DFT results

## tetragonal BaCuAlAs2 (I-4m2)
r²SCAN results
mean atomic volume: 22.1 A^3/atom

## cubic BaAcMgNbO6 (F-43m)
r²SCAN results
E_form: -3.31 eV/atom

## Ti2CoPd5 (Cmcm)
r²SCAN results
calculated energy gap: 0.00 eV

## cubic Be3SiB2 (Ia-3)
HSE results
calculated energy gap: 0.49 eV

## monoclinic LuSc3O6 (P21/m)
r²SCAN results
calculated energy gap: 4.67 eV

## tetragonal ordered InTe0.5S2.5 (I-4)
r2SCAN+rVV10 results
mean atomic volume: 24.6 A^3/atom

## LaAl7V6O18 (R-3)
HSE results
maximum on-site magnetic moment: 2.06 μB
saturation magnetization: 0.00 T
min(E_non-FM) − E_FM: -373 meV per magnetic atom

## rhombohedral Hf2Mn3Fe (R-3m)
r²SCAN results
mean atomic volume: 15.2 A^3/atom

## Zn4Ge5As6Te (F-43m), (331) surface
r²SCAN results
surface energy γ: 0.73 J/m^2

## hexagonal ordered Mg0.75Zn0.25O(11-20) slab (P-6m2)
r²SCAN results
surface energy γ: 1.30 J/m^2

## FeCrF7 (I4/m)
r2SCAN+U+rVV10 results
elastic shear modulus: 32 GPa
modulus of elasticity in tension: 80 GPa

## triclinic CrZn3P4 (P-1)
r2SCAN+rVV10 results
mean atomic volume: 16.8 A^3/atom

## cubic RhOSe (F-43m)
r2SCAN+rVV10 results
crystal density: 6.48 g/cc
energy above the convex hull of competing phases: 311 meV atom⁻¹
cohesive energy (E_coh): 4.24 eV/atom
DOS(E_F): 0.72 per eV per atom

## Mo3O5 (P21/c)
r2SCAN+U results
magnetic moment: 0.25 μ_B/atom

## rhombohedral CsVF3 (R-3m)
r2SCAN+U results
maximum on-site magnetic moment: 2.31 μB
saturation magnetization: 0.00 T
min(E_non-FM) − E_FM: -44 meV per magnetic atom

## orthorhombic FeIn2Te4 (Pmn21)
r²SCAN results
magnetic moment: 0.00 μ_B/atom